compound; functional; hop reaction energy (E_FS − E_IS) [eV]; migration energy [eV]
oxygen migration via Si³⁺–Si³⁺–O in model B of the Si(001)/SiO₂ interface (entry 1, d(Si–Si) = 2.26 Å, ∠Si–O–Si = 123°) at a strain of -6.0%; PET-MAD (a learned potential); 6.57; 6.83